* (010)-oriented Sr2ScNbO6 surface [P21/c], terminated by 2 O, with Sr2ScNbO2 beneath, from the bulk band edges: r2SCAN meta-GGA ionization energy 6.60 eV
* (11-1)-oriented GaS2 surface [P-1], S-terminated, with Ga beneath, from the bulk band edges: r2SCAN+rVV10 ionization energy 6.21 eV
* (001)-oriented β′-molybdic anhydride surface, terminated by half a layer of O, with Mo2O3, O, O, Mo2O3 and 4 O beneath, from the bulk band edges: HSE06 hybrid DFT ionization energy 8.90 eV; vs experimental value: MoO3 (Pnma): ionisation energy = 9.5 eV
* (11-1)-oriented Zn3Mn3O8 surface [C2/m], Zn-terminated, with 2 O beneath, from the bulk band edges: r2SCAN meta-GGA ionization energy 4.18 eV
* CoTi2O2(PO4)2 [P21/c], (100) surface, ending in half a plane of Co over O, from the bulk band edges: HSE06 hybrid DFT ionization energy 7.92 eV
* RuSi2 [Cmce], (001) surface, ending in half a plane of Si over Ru, from the bulk band edges: r2SCAN meta-GGA ionization energy 4.35 eV
* (100)-oriented SrCuV2O7 surface [Pnma], Sr-terminated, with 2 O beneath, from the bulk band edges: HSE06 hybrid DFT ionization energy 5.99 eV
* zhangpeishanite (barium chlorofluoride), (100) slab, BaClF-terminated, with BaClF beneath, from the bulk band edges: HSE06 hybrid DFT ionization energy 7.05 eV
* (20-1)-oriented Ba2Sb2O2Se3 surface [C2/m], Se-terminated, with Sb beneath, from the bulk band edges: HSE06 hybrid DFT ionization energy 4.64 eV
* (110)-oriented ordered Hg0.5Cd0.5Se surface [I-42d], HgCdSe2-terminated, with HgCdSe2 beneath, from the bulk band edges: HSE06 hybrid DFT ionization energy 5.99 eV
* (110)-oriented BaAl4Sb2O12 surface [I4/m], terminated by half a layer of Ba, with 3 O beneath, from the bulk band edges: r2SCAN meta-GGA ionization energy 5.95 eV
* (100)-oriented monoclinic yttrium oxytungstate surface, terminated by half a layer of YO2, with O beneath, from the bulk band edges: HSE06 hybrid DFT ionization energy 7.70 eV